Computed values

At the r²SCAN+rVV10 level, the band of the wag of CH2 bonded to C and Mo (mixed with the rock of CH3 bonded to C; one mode per cell) at the reacting site after the step O-MoCl4* + BEt3 → O-MoEtCl3* + BEt2Cl (earlier: MoCl5 binds at O-H and loses Cl as HCl) on low-cristobalite SiO2(101) (single-silanol coverage: 4.9 nm⁻²) (in-plane cell area of 1.6 nm²) (remark: such values missed their lab check in r2SCAN+rVV10; the product may have lower forms) shows a harmonic normal-mode frequency of 1150 cm-1 and a harmonic frequency ω of the deuterated analog (D for H) of 931 cm-1.